Compound  Functional  Remark  Result
P4/mmm NbRu(101) on top of Pm-3m BaMoO3(100)  r²SCAN+rVV10  -  work of separation W_sep 3.06 J/m2; smallest cross-interface atomic separation 2.09 Å; contact potential V_c 1.26 eV
P-6m2 NbN(10-10) on top of Fm-3m ThN(100)  r²SCAN+rVV10  -  work of separation W_sep 2.61 J/m2; smallest cross-interface atomic separation 2.43 Å; contact potential V_c 3.32 eV
P-3m1 ZrTe2(0001) on top of P6_3/mmc Ru(0001)  r²SCAN+rVV10  -  work of separation W_sep 1.56 J/m2; smallest cross-interface atomic separation 2.58 Å; contact potential V_c -0.10 eV
F-43m GaP(110) on top of F-43m AlP(110)  r²SCAN+rVV10  -  ideal work of separation 2.21 J/m2; min. cross-interface atomic distance 2.36 Å; dipole-induced energy shift at the interface 0.14 eV
Pt(001) in contact with scheelite-structured HfGeO4(001)  r²SCAN+rVV10  this method failed a lab check: a work of adhesion's change between two substrates  work of separation W_sep 0.98 J/m2; W_adh (upper limit 2 × metal surface energy) 0.98 J/m2; wetting angle 127 °
I-42d ZnSnAs2(110) on top of F-43m CuI(110)  r²SCAN+rVV10  -  ideal work of separation 0.92 J/m2; min. cross-interface atomic distance 2.31 Å; dipole-induced energy shift at the interface 0.13 eV
Fd-3m LuRh2(100) on top of P2/c GdTaO4(001)  r²SCAN+rVV10  this method failed a lab check: work of separation  work of separation W_sep 2.25 J/m2
Co(0001) in contact with S-terminated 211 MAX-structured Ti2SC(0001)  r²SCAN+rVV10  -  work of separation W_sep 2.41 J/m2; W_adh (upper limit 2 × metal surface energy) 2.41 J/m2; wetting angle 93 °; separation between the metal and substrate slabs 2.00 Å